Calculated properties

Os₂Al₃ [I4/mmm], missing aluminum atom, site point group 4mm, Wyckoff multiplicity 4 by RPBE + dilute-defect thermodynamics (remark: the same calculation in r2SCAN missed its lab check on diffusion in compounds; uses lower magnetic states in which it wasn't relaxed) -> E_f^eff (300 °C, stoichiometric) 2.18 eV, E_f^eff (300 °C, 0.2 at.% excess Al) 2.69 eV, E_f^eff (300 °C, 0.2 at.% excess Os) 1.66 eV
Ni₅Al₃ [Cmmm], aluminum-on-nickel antisite defect, special position of multiplicity 4 and point symmetry ..2/m, b axis longer than a by RPBE + dilute-defect thermodynamics (remark: not checked against measurements) -> E_f^eff (300 °C, stoichiometric) 1.20 eV, E_f^eff (300 °C, 0.2 at.% excess Al) 0.79 eV, E_f^eff (300 °C, 0.2 at.% excess Ni) 1.62 eV
Al₃Ni [Pnma], aluminum interstitial, non-split, open-site interstitial, lowest E_f of those found by r2SCAN + dilute-defect thermodynamics (remark: not checked against measurements) -> E_f^eff (300 °C, stoichiometric) 2.39 eV, E_f^eff (300 °C, 0.2 at.% excess Al) 2.02 eV, E_f^eff (300 °C, 0.2 at.% excess Ni) 2.67 eV
Mo₃Al [Pm3̄n], aluminum interstitial, near-⟨011⟩ Al-Mo split interstitial on the Mo site by r2SCAN + dilute-defect thermodynamics (remark: not checked against measurements) -> E_f^eff (300 °C, stoichiometric) 7.15 eV, E_f^eff (300 °C, 0.2 at.% excess Al) 6.13 eV, E_f^eff (300 °C, 0.2 at.% excess Mo) 8.17 eV
Al₂Lu [Fd3̄m], aluminum interstitial, aluminum split-interstitial pair centered on an aluminum lattice site, approx. ⟨10-1⟩-oriented by RPBE + dilute-defect thermodynamics (remark: not checked against measurements) -> E_f^eff (300 °C, stoichiometric) 3.84 eV, E_f^eff (300 °C, 0.2 at.% excess Al) 3.35 eV, E_f^eff (300 °C, 0.2 at.% excess Lu) 4.32 eV
Rh₂Si [Pnma], silicon-on-rhodium antisite defect, 4-fold Wyckoff position with site symmetry .m., lowest-energy such configuration found by RPBE + dilute-defect thermodynamics (remark: not checked against measurements) -> E_f^eff (300 °C, stoichiometric) 2.53 eV, E_f^eff (300 °C, 0.2 at.% excess Rh) 3.86 eV, E_f^eff (300 °C, 0.2 at.% excess Si) -0.01 eV
LaSi₂ [I4₁/amd], La substituting for Si and paired with an Si self-interstitial, lowest-energy structure identified by PBEsol + dilute-defect thermodynamics (remark: not checked against measurements) -> E_f^eff (300 °C, stoichiometric) 6.99 eV, E_f^eff (300 °C, 0.2 at.% excess La) 4.93 eV, E_f^eff (300 °C, 0.2 at.% excess Si) 7.76 eV
AuAl₂ [Fm3̄m], gold-on-aluminum antisite defect by RPBE + dilute-defect thermodynamics (remark: not checked against measurements) -> E_f^eff (300 °C, stoichiometric) 1.16 eV, E_f^eff (300 °C, 0.2 at.% excess Al) 2.33 eV, E_f^eff (300 °C, 0.2 at.% excess Au) 0.00 eV
Al₅Mo [R3̄c], Mo substituting for Al and paired with an Al self-interstitial, lowest-energy structure identified by r2SCAN + dilute-defect thermodynamics (remark: not checked against measurements) -> E_f^eff (300 °C, stoichiometric) 6.47 eV, E_f^eff (300 °C, 0.2 at.% excess Al) 7.25 eV, E_f^eff (300 °C, 0.2 at.% excess Mo) 4.48 eV
Al₃Y [P6₃/mmc], aluminum-on-yttrium antisite defect by RPBE + dilute-defect thermodynamics (remark: not checked against measurements) -> E_f^eff (300 °C, stoichiometric) 1.44 eV, E_f^eff (300 °C, 0.2 at.% excess Al) 0.00 eV, E_f^eff (300 °C, 0.2 at.% excess Y) 4.03 eV
Al₆Re [Cmcm], missing aluminum atom, site of multiplicity 8 and site symmetry m.. by RPBE + dilute-defect thermodynamics (remark: the same calculation in r2SCAN missed its lab check on diffusion in compounds) -> E_f^eff (300 °C, stoichiometric) 1.09 eV, E_f^eff (300 °C, 0.2 at.% excess Al) 1.25 eV, E_f^eff (300 °C, 0.2 at.% excess Re) 0.82 eV
LuSi [Cmcm], missing silicon atom by RPBE + dilute-defect thermodynamics (remark: the same calculation in r2SCAN missed its lab check on diffusion in compounds) -> E_f^eff (300 °C, stoichiometric) 1.85 eV, E_f^eff (300 °C, 0.2 at.% excess Lu) 0.00 eV, E_f^eff (300 °C, 0.2 at.% excess Si) 3.08 eV
Al₃Ti [I4/mmm], Ti substituting for Al and paired with an Al self-interstitial, lowest-energy structure identified, Al3Ti-type (D0_22) host by r2SCAN + dilute-defect thermodynamics (remark: not checked against measurements; uses lower magnetic states in which it wasn't relaxed) -> E_f^eff (300 °C, stoichiometric) 4.16 eV, E_f^eff (300 °C, 0.2 at.% excess Al) 5.16 eV, E_f^eff (300 °C, 0.2 at.% excess Ti) 3.15 eV
Ni₂Al₃ [P3̄m1], aluminum-on-nickel antisite defect by r2SCAN + dilute-defect thermodynamics (remark: not checked against measurements) -> E_f^eff (300 °C, stoichiometric) 0.56 eV, E_f^eff (300 °C, 0.2 at.% excess Al) 0.00 eV, E_f^eff (300 °C, 0.2 at.% excess Ni) 1.51 eV
Al₃Zr [I4/mmm], missing zirconium atom, D0₂₃ structure by PBEsol + dilute-defect thermodynamics (remark: the same calculation in r2SCAN missed its lab check on diffusion in compounds) -> E_f^eff (300 °C, stoichiometric) 1.58 eV, E_f^eff (300 °C, 0.2 at.% excess Al) 0.17 eV, E_f^eff (300 °C, 0.2 at.% excess Zr) 2.77 eV
Cu₂Al₃ [P3̄m1], aluminum interstitial, non-split, open-site interstitial, lowest E_f of those found by PBEsol + dilute-defect thermodynamics (remark: not checked against measurements) -> E_f^eff (300 °C, stoichiometric) 1.34 eV, E_f^eff (300 °C, 0.2 at.% excess Al) 1.32 eV, E_f^eff (300 °C, 0.2 at.% excess Cu) 1.36 eV
TiSi [Pnma], Si on Ti's site by RPBE + dilute-defect thermodynamics (remark: not checked against measurements) -> E_f^eff (300 °C, stoichiometric) 3.25 eV, E_f^eff (300 °C, 0.2 at.% excess Si) 0.00 eV, E_f^eff (300 °C, 0.2 at.% excess Ti) 6.42 eV
Hf₂Si [I4/mcm], silicon-on-hafnium antisite defect by PBEsol + dilute-defect thermodynamics (remark: not checked against measurements) -> E_f^eff (300 °C, stoichiometric) 2.58 eV, E_f^eff (300 °C, 0.2 at.% excess Hf) 6.03 eV, E_f^eff (300 °C, 0.2 at.% excess Si) 0.00 eV
Al₄Ca [I4/mmm], aluminum-on-calcium antisite defect by RPBE + dilute-defect thermodynamics (remark: not checked against measurements) -> E_f^eff (300 °C, stoichiometric) 0.64 eV, E_f^eff (300 °C, 0.2 at.% excess Al) 0.00 eV, E_f^eff (300 °C, 0.2 at.% excess Ca) 3.36 eV
HfAl [Cmcm], missing aluminum atom by RPBE + dilute-defect thermodynamics (remark: the same calculation in r2SCAN missed its lab check on diffusion in compounds) -> E_f^eff (300 °C, stoichiometric) 2.00 eV, E_f^eff (300 °C, 0.2 at.% excess Al) 2.60 eV, E_f^eff (300 °C, 0.2 at.% excess Hf) 1.41 eV
PdSi [Pnma], Si substituting for Pd and paired with an Pd self-interstitial, lowest-energy structure identified by RPBE + dilute-defect thermodynamics (remark: not checked against measurements) -> E_f^eff (300 °C, stoichiometric) 2.21 eV, E_f^eff (300 °C, 0.2 at.% excess Pd) 2.95 eV, E_f^eff (300 °C, 0.2 at.% excess Si) 1.58 eV
RuAl [Pm3̄m], ruthenium interstitial, two Ru atoms sharing one Ru site, pair axis roughly ∥ ⟨010⟩ by r2SCAN + dilute-defect thermodynamics (remark: not checked against measurements; uses lower magnetic states in which it wasn't relaxed) -> E_f^eff (300 °C, stoichiometric) 5.21 eV, E_f^eff (300 °C, 0.2 at.% excess Al) 5.69 eV, E_f^eff (300 °C, 0.2 at.% excess Ru) 4.73 eV
CaSi₂ [R3̄m], silicon interstitial, non-split, open-site interstitial, lowest E_f of those found by PBEsol + dilute-defect thermodynamics (remark: not checked against measurements) -> E_f^eff (300 °C, stoichiometric) 1.74 eV, E_f^eff (300 °C, 0.2 at.% excess Ca) 2.81 eV, E_f^eff (300 °C, 0.2 at.% excess Si) 1.31 eV
RhAl [Pm3̄m], missing rhodium atom by RPBE + dilute-defect thermodynamics (remark: the same calculation in r2SCAN missed its lab check on diffusion in compounds) -> E_f^eff (300 °C, stoichiometric) 0.76 eV, E_f^eff (300 °C, 0.2 at.% excess Al) 0.00 eV, E_f^eff (300 °C, 0.2 at.% excess Rh) 1.52 eV